Computed values

formula & space group & case & functional & remark & result \\
\hline
Sc$_2$NO & R$\bar{3}$m & neutral boron interstitial (B$_{i}$), 28 atoms per supercell, pure elements as reference & AM05 & doubtful: it includes the strain energy of another functional's geometry & defect formation energy 3.67 eV \\
CsBeCl$_3$ & C2/m & (110) slab, film 20.9 angstroms in thickness & r²SCAN+D3(BJ) & - & ionization potential 6.77 eV \\
PdCr$_2$Te$_4$ & I4$_1$/amd & chromium-site titanium (Ti$_{Cr}$), 1 out of 8 & PBEsol & - & substitution energy -1.30 eV \\
ZrTa$_2$WC$_4$ & I$\bar{4}$m2 & neutral missing zirconium atom (v$_{Zr}$), supercell of 32 atoms & PBEsol & - & density of states within about 0.4 eV of the Fermi level 0.275 states/eV per atom \\
Ag$_4$Ge$_2$S$_4$TeSe & Cm & - & LAK & doubtful: it includes the strain energy of another functional's geometry & energy of mixing from Ag2GeS2Se and Ag2GeS2Te in the Cmc21 structure 3.200 meV/atom \\
ZrTiAg$_8$ & C2/m & - & optB86b-vdW & doubtful: it includes the strain energy of another functional's geometry & energy of formation -0.01 eV per atom \\
Hf$_2$CrSi$_2$ & P4/mbm & chromium-site tungsten (W$_{Cr}$), 1 out of 6 & HSE06 & - & density of states within about 0.4 eV of the Fermi level 0.298 states/eV per atom \\
Zr$_2$NbCN$_2$ & I4/mmm & - & PET-OMAD-S (machine-learned potential) & - & lowest optical phonon at the zone centre (negative if imaginary) 162.8 cm⁻¹ \\
6R-TaS$_2$ & - & tantalum-site lead (Pb$_{Ta}$) (site 2 of 2), 1 out of 8 & HSE06 & - & density of states within about 0.4 eV of the Fermi level 0.313 states/eV per atom \\
IrB$_3$ & P$\bar{6}$m2 & (11$\bar{2}$0) slab, film 8.7 angstroms in thickness & HSE06 & doubtful: it includes the strain energy of another functional's geometry & surface energy 2.00 J/m² \\
FeRh$_5$Ga$_4$ & P4/mmm & (110) slab, film 8.4 angstroms in thickness & BEEF-vdW & - & work function 4.97 eV \\
Sc$_2$InAl$_2$N$_5$ & Imm2 & (010) slab, film 8.8 angstroms in thickness & HSE12 & - & calculated band gap 3.14 eV \\
CaLa$_4$N$_4$ & I4/m & - & PET-OMat-S (machine-learned potential) & - & bulk modulus 73 GPa \\
K$_2$Mo$_3$As$_3$ & P$\bar{6}$m2 & molybdenum-site vanadium (site 2 of 2), 1 out of 12 & HSE06 & - & density of states within about 0.4 eV of the Fermi level 0.247 states/eV per atom \\
Sn$_3$Sb$_2$As & I4/mmm & (110) slab, film 12.0 angstroms in thickness & HSE06 & doubtful & work function 4.63 eV \\
SiTe2 & - & sheet & LDA & - & ionization potential 5.31 eV \\
Fe$_3$Al$_2$Si & P$\bar{3}$m1 & silicon-site indium (In$_{Si}$), 1 out of 9 & MACE-MPA-0 (machine-learned potential) & - & substitution energy 2.77 eV \\
KBiTe$_2$ & R$\bar{3}$m & (10$\bar{1}$0) slab, film 5.2 angstroms in thickness & PBEsol+D3(BJ) & doubtful & work function 4.70 eV \\
La$_4$SbTe$_7$ & P$\bar{4}$m2 & - & HSE06 & doubtful & density of states within about 0.4 eV of the Fermi level 0.151 states/eV per atom \\
IrCo$_3$Si$_2$ & Pmc2$_1$ & neutral oxygen interstitial (O$_{i}$), 24 atoms per supercell, pure elements as reference & SOGGA & doubtful: it includes the strain energy of another functional's geometry & defect formation energy 1.89 eV \\
SnSi$_7$C$_8$ & Pmm2 & silicon-site germanium (Ge$_{Si}$) (site 5 of 5), x_Ge = 14.3% & HSE06 & - & lattice constant a 3.150 Å; lattice constant b 6.308 Å; lattice constant c 8.931 Å; mean distance from the doped site to its 4 nearest neighbours 1.973 Å; change in volume per atom 1.749 % \\
Sr2PdNiAs4 & Pm & Cu substituting for Pd, 1 in 4 & r²SCAN & - & lattice constant a 4.500 Å; lattice constant b 4.475 Å; lattice constant c 8.624 Å; mean distance from the doped site to its 5 nearest neighbours 2.485 Å; change in volume per atom -0.618 % \\
Y$_3$Te$_2$Se & I4/mmm & (110) slab, film 8.9 angstroms in thickness & HISS & - & density of states within about 0.2 eV of the Fermi level 0.447 states/eV per atom \\
Ba$_2$MgAu & R3m & (11$\bar{2}$0) slab, film 14.2 angstroms in thickness & PET-OMat-S (machine-learned potential) & - & surface energy 0.32 J/m² \\